First-principles data

Within LAK on r²SCAN geometries, an In atom (neighbours O at 2.04, 2.25 and 2.36 Å; H at 1.92 Å; nearest metal In at 3.30 Å; 1.8 Å from the defect) with the most spin in its sphere at an O vacancy holding one H (charge 0; as H on metal; the missing O was bonded to 2 In and 1 Zn; nearest metals In at 1.8 Å, In at 2.0 Å, In at 2.6 Å, Ga at 3.2 Å and Ga at 3.3 Å) in InGaZnO₄ (amorphous, quench rate = 270 K/ps) (remark: a learned potential made the glass; this form is never the stable one in HSE06) is found to have a net s spin on the atom (in its PAW sphere) of 0.143 electrons, a net p spin on the atom (in its PAW sphere) of 0.101 electrons and a net d spin on the atom (in its PAW sphere) of -0.002 electrons.